According to rev-vdW-DF2, HCN* → CN* + H* on Rh(100) (remark: not checked against measurements) has a ΔEr (each adsorbed species calculated separately) of -0.09 eV.